Computed values

Formula  Space group  Functional  Average distance from S to its 7 nearest neighbors [Å]
Ca10N4SeS3  P1  HSE06  2.902